Task: estimate the DFT (r2SCAN) result for (111) cleavage through a layer of substitutional Zr on Rh sites in Rh (space group #225) (4.0 Zr per nm² or 1 per 4 primitive cells of the plane, neutral cell, cut between atomic planes 2.19 Å apart) (remark: r2SCAN probably overstates the clean faces' magnetism).
Answer: rigid-body separation energy E_sep at a crack opening of 2.2 Å 4.215 J m⁻² and unrelaxed cleavage energy at full separation 4.587 J m⁻²

Task: estimate the optB88-vdW//rev-vdW-DF2 result for the reaction Ti(CH3)2(Cp)* → Ti(CH3)(Cp)* + CH3* on Si-terminated TiSi(210) (axes b < c < a) (remark: the same calculation in rev-vdW-DF2 missed its lab check).
Answer: transition-state energy relative to the adsorbed reactant 0.53 eV